DFT results

When La2Bi2O7 in Fd-3m is calculated with r²SCAN, for the best-conducting or the mean polarisation, the lowest plasmon energy (best-conducting or mean polarization) is 0.94 eV.